{"formula": "α-cristobalite SiO2(101) with 4.9 single silanols per nm²", "case": "band of the O-H stretch of OH bonded to Ge (one mode per cell) at the reacting site after the step Ge-O-H* + HfCl4 → Ge-O-HfCl3* + HCl (earlier: GeCl4 binds at O-H and loses Cl as HCl, then H2O replaces the grafted group's Cl with OH, releasing HCl (three times)), 1.6 nm² cell", "xc": "DFT-PBEsol", "remark": "not checked against measurements; the product may have lower forms; rough, from few k-points", "infrared intensity (per cell, summed over both in-plane directions) [km/mol]": 180}